Computed values

- the reaction CH3C(C)C(C)CH2* → CH2C(C)C(C)CH2* + H* on Ru(0001) precovered with 3.9 O per nm², 1.02 nm² cell: harmonic transition-state theory on optB88-vdW//rev-vdW-DF2 (remark: the same calculation in rev-vdW-DF2 missed its lab check on clean surfaces' barriers; the layer rearranges into a higher form than its reference, and a lower one may exist) lg(k_fwd/s⁻¹) at 200 °C 2.1, lg(k_fwd/s⁻¹) at 300 °C 3.9, lg(k_fwd/s⁻¹) at 400 °C 5.2, lg(k_rev/s⁻¹) at 300 °C, site-normalised, unit coverages 6.6
- reaction HF* → F* + H* on Mo/N-terminated β-Mo2N(001): harmonic transition-state theory on RPBE//rev-vdW-DF2 lg(k_fwd/s⁻¹) at 200 °C 12.4, lg(k_fwd/s⁻¹) at 300 °C 12.4, lg(k_fwd/s⁻¹) at 400 °C 12.5, lg(k_rev/s⁻¹) at 300 °C, site-normalised, unit coverages 0.4, log₁₀ of the surface reaction probability per collision from the gas phase at 300 °C -1.0